{"compound": "MnPt9Sn2", "space_group": "P4/mmm, tetragonal", "method": "r²SCAN", "theoretical band gap with SOC [eV]": 0.00}